Calculated properties

Calculations on the +2%-strained surface with Cl-Si-O-Si(NH)(O)-Br dimer units with VASP (PBE, half hole) yield a O 1s shift of -0.58 eV and a Si 2p shift of the right atom of 3.18 eV. With r2SCAN+rVV10, we obtain for BaTl2XeSe2 in R-3m a theoretical band gap of 2.18 eV.